| compound | space group | method | resistivity of a square wire of width 8 nm at room temperature [uOhm cm] |
|---|---|---|---|
| MoBe2 | Fd-3m | DFT (PBEsol) | 41.0 |
| Ti₈C₃N₄ | P4₃32, No. 212 | DFT (PBEsol) | 125.0 |
| BaLa₉Al₂N₈ | P4mm, No. 99 | DFT (PBEsol) | 110.5 |